## orthorhombic Cd$_{3}$HgSe$_{2}$Te$_{2}$ in #38
DFT (PBEsol) results
volume per atom: 31.3 Å³ per atom

## CeLi2Au3 in P4/mmm
SevenNet-l3i5 (machine-learned potential) results
Voigt–Reuss–Hill shear modulus: 17.04 GPa
VRH-averaged elastic modulus E: 46.69 GPa
elastic modulus C$_{11}$: 59.49 GPa
elastic modulus C$_{12}$: 50.46 GPa
elastic modulus C$_{13}$: 64.59 GPa
elastic modulus C$_{33}$: 123.0 GPa